With PBE, we obtain for Au3 K3 Sb2 (R-3m) (ε_[0001] = -1.5%, uniaxial) an energy relative to the unstrained structure of 0.729 meV/atom and a tension-positive uniaxial stress of -0.481 GPa. Calculations on a nanosheet of S2 W1 (isotropic in-plane strain of +0.5%) with GFN1-xTB (tight binding) yield an energy relative to the unstrained structure of 0.636 meV/atom and an average in-plane stress σ2D (+ tensile, − compressive) of 0.680 N/m. With r2SCAN, we obtain for Si7 Sn1 (Cm) (ε_[100] = +1.5%, uniaxial) an energy relative to the unstrained structure of 2.220 meV/atom and a tension-positive uniaxial stress of 2.191 GPa. Calculations on cubic Cs3AlF6 (ε_[111] = +2%, uniaxial) with PBE yield an energy relative to the unstrained structure of -0.009 meV/atom and a tension-positive uniaxial stress of 0.098 GPa. Calculations on Al1 O4 P1 (I-4) ((001) plane strained biaxially by -2.25%, remaining dimensions unchanged) with MACE-MPA-0 (machine-learned potential) yield an energy relative to the unstrained structure of 2.383 meV/atom and an average in-plane stress (tensile positive) of -1.033 GPa. Calculations on SnGeO4 (P21/c) (+1% biaxial strain in the (001) plane, other dimensions held) with rigid-ion Morse (force field) yield an energy relative to the unstrained structure of 3.675 meV/atom and an average in-plane stress (tensile positive) of 5.390 GPa. With PBEsol, we obtain for HfZrSi2O8 (I-4m2) (+1.2% uniaxial strain along [100]) an energy relative to the unstrained structure of 1.825 meV/atom and a tension-positive uniaxial stress of 4.421 GPa. Calculations on NbP (I41md) (+1.5% uniaxial strain along [001]) with optB88-vdW yield an energy relative to the unstrained structure of 2.393 meV/atom and a tension-positive uniaxial stress of 2.879 GPa. Calculations on rhombohedral As (ε_[1-100] = +1.2%, uniaxial) with PBE+D4 yield an energy relative to the unstrained structure of 1.127 meV/atom and a tension-positive uniaxial stress of 1.408 GPa. Calculations on Cl6 Cs1 K1 Sn1 (F-43m) (ε_[001] = -1.6%, uniaxial) with PBE yield an energy relative to the unstrained structure of 0.258 meV/atom and a tension-positive uniaxial stress of -0.159 GPa. Calculations on Ag3 Cu3 Sn2 (Amm2) ((001)-plane biaxial strain: -1.6%) with PBEsol (remark: doubtful) yield an energy relative to the unstrained structure of 3.931 meV/atom. With r2SCAN+rVV10, we obtain for 1T-PtSe2 (P-3m1) (-1.2% biaxial strain in the (0001) plane) (remark: doubtful: it relaxed to a cell whose proportions differ from the given one's by over 8%) an energy relative to the unstrained structure of 2.927 meV/atom and an average in-plane stress (tensile positive) of -1.893 GPa. Calculations on Hf2 O8 Si1 Sn1 (I-4m2) ((100) plane strained biaxially by +4.5%, remaining dimensions unchanged) with r2SCAN yield an energy relative to the unstrained structure of 64.61 meV/atom and an average in-plane stress (tensile positive) of 17.10 GPa. With SevenNet-0 (machine-learned potential), we obtain for a nanosheet of O1 Pb1 (isotropic in-plane strain of +1%) an energy relative to the unstrained structure of 1.373 meV/atom and an average in-plane stress σ2D (+ tensile, − compressive) of 0.521 N/m. With PBEsol, we obtain for Hf1 O8 Zr3 (Pmm2) (ε_[001] = +2.4%, uniaxial) an energy relative to the unstrained structure of 5.123 meV/atom and a tension-positive uniaxial stress of 6.479 GPa. With PBE, we obtain for In6SbAs5 (P3m1) (-3% uniaxial strain along [0001], other dimensions held) an energy relative to the unstrained structure of 8.217 meV/atom and a tension-positive uniaxial stress of -2.855 GPa. With MEAM (force field), we obtain for Cr1 Fe1 Ni2 (Pmmm) ((001)-plane biaxial strain: -0.8%) an energy relative to the unstrained structure of 1.332 meV/atom and an average in-plane stress (tensile positive) of -2.358 GPa. Calculations on ZnTe (P6422) (+1.5% biaxial strain in the (0001) plane) with PBEsol yield an energy relative to the unstrained structure of 2.802 meV/atom and an average in-plane stress (tensile positive) of 1.252 GPa. With CHGNet 0.3.0 (machine-learned potential), we obtain for Na2 Ni1 O4 Ti1 (P2/m) ((100)-plane biaxial strain: -0.75%) an energy relative to the unstrained structure of 0.706 meV/atom and an average in-plane stress (tensile positive) of -1.408 GPa. With PET-MAD-S 1.6 (machine-learned potential), we obtain for SrCaTi2O6 (Cmcm) (-2.25% biaxial strain in the (010) plane) an energy relative to the unstrained structure of 11.04 meV/atom and an average in-plane stress (tensile positive) of -6.739 GPa. With PET-OMAD-S (machine-learned potential), we obtain for Ag1 Br2 Cu1 (R3m) (ε_[0001] = +0.75%, uniaxial) an energy relative to the unstrained structure of 0.173 meV/atom and a tension-positive uniaxial stress of 0.302 GPa. With rigid-ion Morse (force field), we obtain for O6 Si2 Sn1 (C2) (ε_[100] = +1%, uniaxial) an energy relative to the unstrained structure of 0.196 meV/atom and a tension-positive uniaxial stress of 0.481 GPa. Calculations on As1 In2 Sb1 (R3m) (ε_[1-100] = +2%, uniaxial) with PBEsol yield an energy relative to the unstrained structure of 2.028 meV/atom and a tension-positive uniaxial stress of 1.127 GPa. Calculations on Co3 Cu3 Pt2 (P4mm) ((001)-plane biaxial strain: -3%) with EAM (force field) yield an energy relative to the unstrained structure of 10.67 meV/atom and an average in-plane stress (tensile positive) of -5.375 GPa. Calculations on h-BN (under uniaxial strain of +1.5% in the [1-100] direction, other dimensions fixed) with rVV10 yield an energy relative to the unstrained structure of 5.332 meV/atom and a tension-positive uniaxial stress of 12.46 GPa. With PBE, we obtain for Hf1 O4 Si1 (Cmmm) (ε_[001] = +1.5%, uniaxial) an energy relative to the unstrained structure of 2.364 meV/atom and a tension-positive uniaxial stress of 5.032 GPa. Calculations on Mg1 O4 Se1 (Cmcm) ((001)-plane biaxial strain: +3%) with PBE yield an energy relative to the unstrained structure of 10.86 meV/atom and an average in-plane stress (tensile positive) of 4.630 GPa. Calculations on Cu1 Ni2 O3 (C2/m) (ε_[001] = -1.6%, uniaxial) with SevenNet-l3i5 (machine-learned potential) yield an energy relative to the unstrained structure of 1.395 meV/atom and a tension-positive uniaxial stress of -2.867 GPa. Calculations on SnGeSe2 (Pmn21) (-1.5% biaxial strain in the (010) plane) with rev-vdW-DF2 yield an energy relative to the unstrained structure of 3.380 meV/atom and an average in-plane stress (tensile positive) of -1.400 GPa. Calculations on Au3 K2 (Immm) ((001)-plane biaxial strain: +3.6%) with PET-MAD-S 1.6 (machine-learned potential) yield an energy relative to the unstrained structure of 23.79 meV/atom and an average in-plane stress (tensile positive) of 3.590 GPa. Calculations on rock-salt PbSe (Fm-3m) ((001)-plane biaxial strain: -2%) with revTPSS yield an energy relative to the unstrained structure of 11.32 meV/atom and an average in-plane stress (tensile positive) of -3.299 GPa. Calculations on Cu6TeSe5 (P3m1) (+2% biaxial strain in the (0001) plane) with PBE yield an energy relative to the unstrained structure of 4.882 meV/atom and an average in-plane stress (tensile positive) of 2.246 GPa.